DFT results

[DFT (PBEsol)] TiAuAl, (11-20) film, thickness ≈ 9 Å, In substituted for the outermost Al: average distance from each atom to its closest neighbor = 2.663 Å, separation of the outermost nuclei along the surface normal = 7.548 Å, substituent–host nearest-neighbor distance in the film = 2.773 Å
[HSE06 hybrid DFT] Sn2Ge2SeTe3 in No. 8: 50th-percentile optical transition energy = 1.633 eV